{"formula": "TlBaVO4", "sg": "Pnma", "xc": "DFT (r2SCAN)", "electron density of states mass [m_e]": 4.2, "effective density of conduction states at 300 K [per cm³]": 2.2e+20, "distance to the next conduction band [eV]": 0.00, "hole mass [m_e]": 1.6, "hole density of states mass [m_e]": 2.6, "effective density of valence states at 300 K [per cm³]": 1.1e+20}